Crystal	Theory	net atomic charge of Mo in the product from Hirshfeld population analysis [e]	net atomic charge of B in the product from Hirshfeld population analysis [e]
gas-phase addition Mo((CH3)3CN)2Cl2 + BCl3 → Mo(BCl2NC(CH3)3)((CH3)3CN)Cl3	ωB97X-D3(BJ)	0.72	0.18